Simulation summary

Al₂Co₂Si (No. 164), uniaxial strain ε = +1% along [0001] / HSE06 / near-Fermi-level density of states (DOS, window half-width ≈ 0.2 eV): 0.421 states/eV per atom / strain energy: 0.904 meV/atom / uniaxial stress (tension positive): 2.405 GPa
CaCuRuGe2 (I-4m2) / SCAN / near-Fermi-level density of states (DOS, window half-width ≈ 0.2 eV): 0.549 states/eV per atom
Ga₂Zn₂CaBa (No. 164) / r2SCAN+SOC / near-Fermi-level density of states (DOS, window half-width ≈ 0.2 eV): 0.398 states/eV per atom
Y3CdAl3Ge2 (P-62m) / HSE06 / near-Fermi-level density of states (DOS, window half-width ≈ 0.2 eV): 0.272 states/eV per atom